{"compound": "dangling bond on a Si atom back-bonded to three Si, near the interface between SiO₂ and Si-strained Si₀.₇₅Ge₀.₂₅(001)", "system": "0.8 Å into the Si0.75Ge0.25 from interface 2, total charge 0, reaction: Si• + NH3 → Si-NH2 + H", "method": "HISS", "remark": "one path at one site in one model; the bonds that change differ from those named; the released atom ends up bonded, not free; the products have a lower arrangement; not checked against measurements", "energy of the final state relative to the neutral dangling bond alone and NH3 in the gas [eV]": 0.61}